First-principles data

Crystal & Space group & Case & Functional & Remark & Result \\
\hline
trigonal Cl6NaSrTl & P312 & - & DFT-PBEsol & - & m_e* 0.62 m_0 \\
Ba2LaZrO6 & C2/m & -2.4% uniaxial strain along [010] & DFT (r2SCAN) & - & DOS within ~0.2 eV of E_F 1.016 states/eV per atom; strain-induced change in total energy 3.857 meV atom⁻¹; uniaxial normal stress (compression negative) -3.166 GPa \\
tetragonal Au2GeMnSe4 & I-42m & - & vdW-DF2 & - & DOS within ~0.4 eV of E_F 0.488 states/eV per atom; spin polarisation near the Fermi level 42.20 %; highest spin moment of any atom 3.543 μ_B \\
tetragonal ordered YAs0.2Sb0.8 & I4/mmm & - & DFT (r2SCAN) & doubtful: it includes the strain energy of another functional's geometry & E_form -1.5 eV atom⁻¹ \\